{"formula": "HfTaS2Te2", "sg": "P3m1, trigonal", "xc": "LDA", "remark": "doubtful: it includes the strain energy of another functional's geometry", "formation enthalpy [eV per atom]": -0.95}
{"formula": "barium hexafluorostannate (BaSnF6)", "sg": "Fm-3m, cubic", "case": "(111) biaxial strain, ε∥ = +1.6%, ε⊥ = 0", "xc": "MS0", "calculated minimum direct energy gap [eV]": 6.484}
{"formula": "Ca4Ti3O10", "sg": "I4/mmm, tetragonal", "case": "pressure: 5 GPa", "xc": "HSE06", "lattice constant a [Å]": 3.807, "length of lattice vector c [Å]": 26.91, "mass density [g/cc]": 3.951, "average distance from each atom to its closest neighbor [Å]": 2.031, "shortest Ti nearest-neighbour distance [Å]": 1.902, "longest Ti–X distance (X = first-shell neighbor) [Å]": 1.949}
{"formula": "Ca3Cu2Hg2P4", "sg": "P-3m1, trigonal", "xc": "BEEF-vdW", "remark": "without LO-TO splitting", "highest optical phonon frequency at Γ [cm^-1]": 254}